Computed values

Q: What does PBEsol+D3(BJ) give for the (100) surface of InGaP2 [Pmn21] (4.0 Å film)?
A: The calculated minimum direct band gap is 1.860 eV.
Experimentally, bulk Ga0.5In0.5P (alloy, F-43m) has a band gap of 1.9 eV (298 K, direct, random alloy (disordered Ga/In)).

Task: estimate the DFT (PBE) result for the (100) surface plane of MgO3Si [C2/m] (12.6 Å thick film).
Answer: mean nearest-neighbor separation 1.718 Å, film thickness measured between the outermost atomic centers 12.13 Å and shortest interatomic distance d_min 1.604 Å

Task: estimate the r2SCAN meta-GGA result for the (001) surface plane of rock-salt OSr [Fm-3m] (15.4 Å thick film).
Answer: electron affinity 0.75 eV
As measured, OSr (Fm-3m) has an electron affinity of 1 eV.

Task: estimate the DFT (PBEsol) result for HgCd2S2Se [P3m1].
Answer: volume per atom 26.0 Å3/atom

Task: estimate the DFT (PBEsol) result for a Ga-on-Si substitution (GaSi) (site 1 of 5) in C6PbSi5 [P3m1] (on 1 of 15 sublattice sites).
Answer: calculated largest eigenvalue gap in the neighborhood of the Fermi level 1.066 eV and calculated E_gap (HOMO-LUMO) 0.000 eV

Q: What does rSCAN give for HfN2Zr [P-6m2]?
A: The DOS within ~0.4 eV of EF is 0.251 states/eV per atom.

Q: What does AM05 give for a neutral vacancy on the Sb sublattice (VSb) in Li2O6SbTa [R3] (supercell of 40 atoms)?
A: The calculated largest eigenvalue gap in the neighborhood of the Fermi level is 2.117 eV and the calculated E_gap (HOMO-LUMO) is 0.000 eV.

Task: estimate the DFT (PBE) result for the (0001) surface of hexagonal Na3P [P63/mmc] (8.8 Å film).
Answer: ionization potential 2.66 eV

Task: estimate the DFT (PBE) result for the (010) surface plane of InN2Sc [Cmmm] (4.6 Å thick film) (remark: doubtful).
Answer: work function Φ 3.84 eV

Q: What does PBE+D3(BJ) give for a two-dimensional structure of ClHfN [Pmmn] (layer number N = 1)?
A: The electron affinity is 3.99 eV.

Task: estimate the DFT (PBE) result for the (10-10) surface plane of AlN (10.8 Å thick film).
Answer: E_surf 2.12 J/m^2

Q: What does rev-vdW-DF2 give for a neutral vacancy on the W sublattice (VW) in TaTe4W [P-6m2] (supercell of 24 atoms)?
A: The mean outward NN displacement Δr around the defect is -0.064 Å and the largest displacement magnitude among host-lattice atoms is 0.154 Å.

Q: What does PET-MAD-S 1.6 (machine-learned potential) give for N3TiVW [Amm2]?
A: The shear modulus (VRH average) is 234.4 GPa and the Young's modulus (Voigt–Reuss–Hill average) is 560.2 GPa.

Q: What does r2SCAN meta-GGA give for the (100) surface plane of BeLiP [P4/nmm] (9.0 Å thick film)?
A: The calculated E_gap is 1.66 eV.

Q: What does MACE-MPA-0 (machine-learned potential) give for the neutral O interstitial (O_{i}) in Al2AsGa2N2P [P2] (32-site supercell, all Δμ = 0 relative to the elemental phases) (remark: doubtful: it relaxed to a cell whose proportions differ from the given one's by over 8%)?
A: The ΔEf is -2.17 eV.

Q: What does PBE0@PBE give for Al4Cd2OS7 [R3m]?
A: The calculated E_gap is 2.54 eV.

Task: estimate the revPBE+D3(BJ) result for the (100) surface plane of Ag2AsKO4 [I-42m] (8.8 Å thick film).
Answer: ionization potential 5.20 eV

Q: What does DFT (PBEsol) give for the (100) surface plane of FeB-type HfSi (13.8 Å thick film)?
A: The work function Φ is 2.90 eV.

Task: estimate the r2SCAN meta-GGA result for the (0001) surface of alpha-quartz GeO2 [P3221] (7.6 Å film).
Answer: electron affinity 5.20 eV

Q: What does HSE06@PBE give for the (110) surface of Ta2O5 [Cmmm] (7.4 Å film)?
A: The ionization potential is 7.92 eV.

Task: estimate the r2SCAN meta-GGA result for a two-dimensional structure of P2Pd3S8 [P-3m1] (3 ML).
Answer: electron affinity 4.76 eV

Q: What does DFT-LDA give for Fe6LiSi4 [R-3m]?
A: The magnetization M is 0.81 μB/atom.

Task: estimate the DFT (PBEsol) result for Cd substituting for Li in Li2PbTa2O7 [I4/mmm] (1 in 4).
Answer: length of lattice vector a 3.992 Å, unit cell dimension c 18.50 Å, mean dopant–neighbour distance over the 4 closest atoms 2.197 Å and lattice volume change on a per-atom basis 3.856 %

Q: What does PBE+D3 give for a neutral Ga-on-In antisite in InGaNSb [R3m] (28-atom cell)?
A: The DOS within ~0.4 eV of EF is 0.245 states/eV per atom.